Computed values

With TASK, we obtain for an O vacancy with added 2 H near the interface of amorphous Al2O3 on ZnO(11-20) (a-Al2O3 side of interface 1, d = 0.5 Å) (remark: one site in one model; one charge is only metastable; the same calculation in HSE06 missed its lab check) a (+2/+1) charge transition level above the VBM of ZnO of 5.03 eV and a (+2/0) charge transition level above the VBM of ZnO of 2.52 eV.